First-principles data

According to HSE06 hybrid DFT, the Nb 3d5/2 core level of SrNb2O6 (strontium metaniobate) (space group P-31m) has a binding energy with respect to the top of the valence band of 202.91 eV.